Simulation summary

hybrid DFT (HSE06) predicts that interstitial O in zinc-blende GaP (F-43m) (neutral) has a d(O–P) to the closest P atom of 1.57 Å, a d(O–Ga) to the closest Ga atom of 1.84 Å, a 2nd shortest O-Ga interatomic distance around O of 2.73 Å, a 2nd shortest O-P interatomic distance around O of 3.00 Å and a distance between O and its 3rd closest P neighbor of 3.07 Å.